Task: estimate the LAK result for a neutral Se-on-Pt antisite in TaPtSe2Te2 (space group P-3m1) (24-atom cell, from the pure elements) (remark: doubtful: it includes the strain energy of another functional's geometry).
Answer: defect formation energy 2.65 eV